At the harmonic transition-state theory on optB88-vdW//rev-vdW-DF2 level, the reaction Al(C2H5)(acac)* → Al(acac)* + C2H5* on Al/Ru-terminated RuAl(110) (acac: acetylacetonate) (remark: the same calculation in rev-vdW-DF2 missed its lab check on barriers) shows a log10 of the forward rate constant in s⁻¹ at 200 °C of 9.6, a log10 of the forward rate constant in s⁻¹ at 300 °C of 10.6, a log10 of the forward rate constant in s⁻¹ at 400 °C of 11.2 and a log10 of the reverse rate coefficient in s⁻¹ per surface site at 300 °C, for unit coverages of the reacting species of 11.8.
According to ωB97M-V//r2SCAN+rVV10, the etch step (*Ge)3GeBr + HF(g) → (*Ge)3GeF + HBr(g) (HF replacing Br) on Ge(111) with every top Ge atom bearing a single Br (1.25 nm² slab cell) (remark: r2SCAN+rVV10 missed its lab check on barriers; a higher saddle may lie on the way) has an intrinsic activation energy (relative to the adsorbed reactant) of 1.64 eV, a TS energy relative to separated reactants of 1.47 eV and an energy barrier of the back reaction from the adsorbed products of 1.16 eV.
At the HISS level, the Ge–Al complex (Ge_{Si}–Al_{Si}) in α-quartz SiO2 (space group P3221, #154) (total magnetization (μB): 2 for q = +1, 1 for q = 0, metastable minimum for q = +1) (remark: the pair isn't bound at some charges; from an extrapolated curve; such values missed their lab check) shows a reorganisation energy λ for q = +1, starting at the q = 0 equilibrium geometry of 1.26 eV and a Huang–Rhys factor for lattice relaxation after the charge-state change 0 → +1, evaluated in charge state +1 of 27.
At the PBEsol on HSE06 geometries level, Y on Zr's site in monoclinic ZrO2 (space group P21/c) (charge +1, spin 1, about C1 symmetry, nucleus: O with 3 Zr at 2.07 to 2.14 Å, 5.01 Å from the atom with the most spin) (remark: a lower, rearranged state exists) shows an a_iso(¹⁷O) of -2.12 MHz, a ¹⁷O dipolar hyperfine coupling T (A∥ = a_iso + 2T) of -4.00 MHz, a ¹⁷O quadrupolar coupling constant CQ of 1.11 MHz and a Voronoi spin population of the atom of 0.052 electrons.
At the r2SCAN+rVV10 level, a single W adatom on 1 ML pseudomorphic Pd/Cu(100) (remark: a lower site may have been missed; the adatom is metastable, as it's lower once it enters or rearranges the surface; the adatom is partly embedded, or the surface buckles under it; the added element's arrangement is assumed) shows a d_min(adatom–Pd) at the lowest-energy adsorption site of 2.38 Å, a vertical distance above the outermost atom of the clean surface, at the minimum-energy site of 1.47 Å, a Bader charge at the most stable site of 0.88 e and an adatom local spin magnetic moment, magnitude, by Hirshfeld analysis at the energetically most favourable site of 1.11 μB.
According to rev-vdW-DF2, the decomposition of surface-bound (CH3)2NNH2 to surface-bound CH3N(CH2)NH2 and H on Ir(111) with 7.8 coadsorbed Cl atoms per nm² (slab cell with a surface area of 1.03 nm²) (remark: this method missed its lab check on clean surfaces' barriers; the search may have missed a lower arrangement of the layer; any barrier to entering the layer is left out) has an ETS relative to the gas-phase reactant of -0.52 eV.
At the transition-state theory with Eckart tunneling on ωB97M-V//ωB97X-D3(BJ) level, the gas-phase protolysis SiH2I2 + (CH3)2NNH2 → SiH2INHN(CH3)2 + HI (remark: this method missed its lab check on rates) shows a common logarithm of the limiting high-pressure reaction probability per collision at 100 °C of -7.1, a common logarithm of the limiting high-pressure reaction probability per collision at 200 °C of -6.9, a common logarithm of the limiting high-pressure reaction probability per collision at 300 °C of -6.7 and a common logarithm of the limiting high-pressure reaction probability per collision at 400 °C of -6.6.
According to r2SCAN meta-GGA, an In atom (bonded to 4 O and 1 H; to 5 O without the defect; 1.90 Å from the defect) at interstitial H (charge -1; as H on metal; nearest metals Ga at 1.7 Å, In at 1.9 Å, In at 2.9 Å, In at 3.2 Å and Ga at 3.6 Å) in amorphous indium-gallium oxide (2:1 In:Ga) (remark: such values missed their lab check, which had only other elements; a learned potential made the glass; usually not the lowest form at this charge) has a ¹¹⁵In quadrupolar coupling constant C_Q of 269 MHz and an asymmetry parameter of the nuclear quadrupole interaction of 0.44.
According to optB86b-vdW on r2SCAN geometries, interstitial Na in Ni3Si (space group Pm-3m) (remark: not checked against measurements; it pushes an atom of Ni off its site) has a solution energy of Na relative to bulk Na of 5.64 eV.
According to PBEsol on r2SCAN geometries, Ni migration by the vacancy mechanism in Pd2Si (space group P-62m) (on Pd's site, paired with a vacancy of Pd) (remark: not checked against measurements) has a solute–vacancy binding energy (positive = attractive) of 0.05 eV.
At the RPBE ΔSCF on r2SCAN+rVV10 geometries level, a C atom (bonded to H and 2 C, and to 2 W of the surface; C-C 1.46 to 1.47 Å, C-surface W 2.43 to 2.45 Å; one of 2 alike) of intact adsorbed PhSH on clean W(110) surface (surface coverage 0.88 nm⁻²) (remark: not checked against measurements; at best metastable, as a reacted form is lower) shows a core-level C 1s binding-energy shift (relative to C bonded to H and 2 C in gaseous PhSH, which has several such atoms, after adding the adsorbate-free surface's work function) of -0.74 eV.
According to r2SCAN meta-GGA, one C atom captured by the Al monovacancy in Ti2AlN (space group P63/mmc, #194) (C surrounded by 3 Ti and 2 Al, including the cost of creating the vacancy, relative to C in diamond and pure elemental Al) (remark: not checked against measurements; a site further from the vacancy may bind it more) has a heat of solution without zero-point correction of 3.78 eV.
At the r2SCAN+rVV10 on rev-vdW-DF2 geometries level, an ordered monolayer of the thiol C6H6S (R-SH → RS* + ½ H2, R = phenyl) on bare Al(111) surface (grafting density 4.15 molecules/nm², 2 per simulation cell) (remark: not checked against measurements; a thicker slab binds a little more weakly) shows a per-molecule reaction energy ΔEr (from the uncoated surface and gaseous reactant, ΔEr < 0 favorable) of -1.37 eV.
According to r2SCAN meta-GGA, a Ga atom (bonded to 4 O; 3.74 Å from the defect) at an O vacancy (charge 0; the missing O was bonded to 3 In and 1 Ga; nearest metals In at 1.8 Å, In at 2.0 Å, Ga at 2.1 Å, In at 2.7 Å and Ga at 3.7 Å) in amorphous In-Ga oxide (In:Ga = 3:1) (remark: such values missed their lab check; a learned potential made the glass; it may ionize in a larger cell) has a ⁷¹Ga quadrupole coupling constant (C_Q) of 22.5 MHz and an asymmetry parameter of the nuclear quadrupole interaction of 0.88.
According to harmonic transition-state theory on optB88-vdW//rev-vdW-DF2, the reaction HI* → H* + I* on Ni-terminated δ-Ni2Si(100) (axes b < a < c) precovered with 6.7 I per nm² (slab cell with a surface area of 1.05 nm²) (remark: the same calculation in rev-vdW-DF2 missed its lab check on clean surfaces' barriers; the barrier may be too high, as the path starts above the reactants' lowest state; any barrier to entering the layer is left out; the saddle is mainly another motion than the bond's breaking) has a log10 of the reactive sticking probability at 300 °C, assuming no blocking by the layer of -0.2.
According to rev-vdW-DF2, the Pd_Si defect in the topmost plane of the Si-terminated (111) surface of NiSi2 (remark: this method missed its lab check on pure metals) has a Pd_Si defect formation energy with chemical potentials from solid Pd and solid Si of 0.51 eV and a seg. energy (ref. like site at depth 4.6 Å, negative favors this site) of 1.11 eV.